Calculated properties

Compound	Space group	Theory	Result
SrPd2Zn5	Immm	DFT (r2SCAN)	unscreened free-electron (Drude) plasma energy 5.70 eV; minimum principal-axis bare plasma energy ħω_p,min 5.26 eV; ħω of the lowest plasmon 6.52 eV; plasmonic FOM (−Re ε/Im ε) at 633 nm 1.8; opaque-surface solar absorptance α_sol 21 %; luminous transmittance of a 10 nm thick film 35 %
cubic ZnZr2Se4	Fd-3m, #227	DFT (r2SCAN)	unscreened free-electron (Drude) plasma energy 2.84 eV; ħω of the lowest plasmon 1.49 eV; photon-energy span of the clear window above the plasmon 0.00 eV; opaque-surface solar absorptance α_sol 62 %; luminous transmittance of a 10 nm thick film 65 %; interband ε_2 averaged over 800–2500 nm 7.5
BaSrNb2O6	P4/mmm	DFT (r2SCAN)	unscreened free-electron (Drude) plasma energy 4.73 eV; ħω of the lowest plasmon 2.17 eV; photon-energy span of the clear window above the plasmon 0.54 eV; plasmonic FOM (−Re ε/Im ε) at 633 nm 4.2; opaque-surface solar absorptance α_sol 36 %; luminous transmittance of a 10 nm thick film 97 %
tetragonal Sc3Ag2Al	P4/mmm, #123	DFT (r2SCAN)	unscreened free-electron (Drude) plasma energy 3.82 eV; minimum principal-axis bare plasma energy ħω_p,min 2.87 eV; ħω of the lowest plasmon 12.09 eV; plasmonic FOM (−Re ε/Im ε) at 633 nm 0.27; opaque-surface solar absorptance α_sol 44 %; luminous transmittance of a 10 nm thick film 34 %